DFT results

gaseous NbOF, name: fluorooxoniobium by ωB97M-V//ωB97X-D3(BJ) -> Nb 4d share of the orbital emptied by vertical ionization 49 %, Nb 5s share of the orbital emptied by vertical ionization 40 %, share of the orbital emptied by vertical ionization that lies outside the free atoms' occupied shells 6 %, root-mean-square radius of the orbital emptied by vertical ionization 1.6 Å